Compound, System, Theory, ¹⁷O principal hyperfine coupling constant (smallest in magnitude) [MHz], ¹⁷O principal hyperfine coupling constant (middle by magnitude) [MHz], Principal component of A(¹⁷O) with the largest absolute value [MHz], Core-polarization contribution to the ¹⁷O isotropic hyperfine coupling constant [MHz]
baddeleyite-type hafnium oxide, "substitutional Ta on the Hf site complexed with H at an interstitial site, charge -1, spin 1/2, about C1 symmetry, nucleus: O with 2 Hf at 2.01 to 2.09 Å, 1 Ta at 2.09 Å and 1 H at 2.14 Å, 2.09 Å from the atom with the most spin", HSE, -5.46, 5.97, 7.99, 1.53
baddeleyite (zirconia), "substitutional Cl on the O site complexed with H at an interstitial site, charge -1, spin 1/2, on the O site with 3 Zr at a mean 2.09 Å, about C1 symmetry, nucleus: O with 4 Zr at 2.14 to 2.23 Å, 2.17 Å from the atom with the most spin", HSE, 2.72, 4.19, -5.25, 0.73